DFT results

CoIr2Al3 (space group P4/mmm) / DFT (r2SCAN) / volume 13 Å³/atom
CaPb2MgO6 (space group R-3) / DFT (r2SCAN) / density 7.16 g/cm³ / energy above competing phases 26 meV/atom / cohesive energy 4.50 eV/atom